First-principles data

DFT-PBEsol gives ordered NaI<sub>0.25</sub>Br<sub>0.75</sub> (space group Pm-3m) an ε<sub>s</sub> of 7.7. DFT-PBEsol gives ordered Sr<sub>0.75</sub>Ca<sub>0.25</sub>S (space group Pm-3m) an ε<sub>s</sub> of 12.9. DFT-PBEsol gives Na4Mg3ZnAs4 (space group I-42m) (remark: doubtful) an ε<sub>s</sub> of 17.6. DFT-PBEsol predicts that AlGaInP<sub>3</sub> (space group P3m1) (remark: doubtful) has an ε<sub>s</sub> of 12.5.